Computed values

Formula  Symmetry  Method  Result
LiBi  P63/mmc  r²SCAN  volume 23 Å³ per atom
HfTe2  P-3m1  optB88-vdW  near-Fermi-level density of states (DOS, window half-width ≈ 0.2 eV) 0.183 states/eV per atom; ⟨vF⟩ 3.530 10⁵ m/s